Computed values

CoMnRuO6 (space group P42nm) / HSE06 / maximum absolute site-projected moment within Mn spheres 2.59 μ_B / maximum absolute site-projected moment within Ru spheres 0.53 μ_B
Mg3Rh2PdSn3 (space group P-62m) / r2SCAN / electric field gradient Vzz at Pd 9.57 ×10²¹ V/m² / electric field gradient asymmetry η at the palladium nucleus 0.00 / abs(CQ) for Pd 153 MHz / highest ν_NQR(Pd) 45.8 MHz / electric field gradient Vzz at Sn 9.92 ×10²¹ V/m² / electric field gradient asymmetry η at the tin nucleus 0.41
KCaUBr6 (space group P-31c) / r2SCAN+U / electron density-of-states effective mass 7.0 m_0 / conduction-band effective DOS at 300 K 4.6e+20 per cm³ / gap to the next-higher conduction band in the same spin channel 0.00 eV / energy of the opposite-spin conduction band minimum above the CBM 0.53 eV / mdh* 32 m_0 / effective DOS Nv (T = 300 K) 4.5e+21 per cm³
TaV3Mo8 (space group Cmmm) / r2SCAN / λ at the reflectance dip 390 nm / reflectance at the dip 56 %
C10H11BrO (space group P21) / r2SCAN+rVV10 shifted to the HSE06 gap / photon energy hν at the 1 per micron onset of direct absorption 5.36 eV / theoretical absorption edge offset above Eg 0.09 eV / photon energy hν at the 10 per micron onset of direct absorption 5.42 eV / absorption coefficient at 589 nm from direct transitions 0.00 per μm / theoretical maximum power conversion efficiency of a 0.5 μm thick solar cell from direct absorption 0.0 %
Sc5Pd4In (space group P4/mmm) / r2SCAN (remark: metallic, and in good metals electrons carry most of the heat) / bulk modulus divided by modulus of rigidity 2.73 / longitudinal wave velocity 4.84 km/s / shear-wave speed cs 2.40 km/s / mean sound velocity vm 2.70 km/s / θD 302 K / minimum lattice contribution to the thermal conductivity 0.76 W/m·K
Cu3TiTe3Se (space group R3m) / r2SCAN+rVV10 / ρλ product along the least favorable axis 29.3 ×10⁻¹⁶ Ω m²
Ca2FeAsO6 (space group P4mm) / r2SCAN+U / mean Bader charge on calcium atoms 1.62 e / mean Bader charge on iron atoms 1.88 e / mean Bader charge on arsenic atoms 2.85 e / mean Bader charge on oxygen atoms -1.33 e
Zr2CoRu (space group P4/mmm) / r2SCAN (remark: metallic, and in good metals electrons carry most of the heat) / bulk modulus divided by modulus of rigidity 2.14 / longitudinal wave velocity 5.58 km/s / shear-wave speed cs 2.99 km/s / mean sound velocity vm 3.34 km/s / θD 387 K / minimum lattice contribution to the thermal conductivity 0.97 W/m·K
La5Y3As8 (space group R-3m) / r2SCAN+rVV10 / R at λ = 450 nm 34 % / R at λ = 550 nm 33 % / R at λ = 633 nm 35 % / R at λ = 650 nm 35 %
Tm2Mo2C3 (space group C2/m) / r2SCAN / unscreened free-carrier plasma energy ħω_p 2.72 eV / smallest principal value of unscreened ħω_p 2.07 eV / lowest plasmon energy 17.80 eV / solar absorptance αs (opaque) 51 % / luminous transmittance of a 10 nm thick film 31 % / hyperbolic spectral bandwidth Δ(ħω) 0.00 eV
CsRbVS3 (space group C2/m) / r2SCAN+rVV10 shifted to the HSE06 gap / refractive index along the b axis at 589 nm 2.03 / refractive index at 589 nm in a direction 13° from the a axis 2.26 / refractive index at 589 nm at 50° to the c axis 2.51